First-principles data

C5Mo2Si2Ti (space group R3m, rhombohedral), (0001) biaxial strain, ε = -2% / DFT (PBEsol) / volume: 11.4 Å³ per atom
bismuth selenobromide (space group P21/m, monoclinic) / rVV10 / volume: 32.4 Å³ per atom